First-principles data

| compound | case | method | remark | result |
|---|---|---|---|---|
| BCl3 adsorbed on the clean Ti(0001) surface | non-dissociative adsorption, θ = 0.84 nm⁻² | r2SCAN+rVV10 | the slab's magnetism is unchecked; the slab's magnetism is probably much exaggerated; at best metastable, as a reacted form is lower in r2SCAN+rVV10 | shortest adsorbate–surface Cl–Ti distance 2.50 Å; shortest adsorbate–surface B–Ti distance 2.49 Å; largest Δr(B–Cl) upon adsorption 0.144 Å |
| SiCl3N(CH3)2 bound to the Si-terminated (210) face of TiSi (unit cell with b < c < a) | - | rev-vdW-DF2 | - | shortest Cl-Ti distance (adsorbate Cl, surface Ti) 2.67 Å; maximum C-N bond length within the adsorbate 1.46 Å; nitrogen–silicon bond length in the adsorbate 1.69 Å; maximum Si-Cl bond length within the adsorbate 2.11 Å |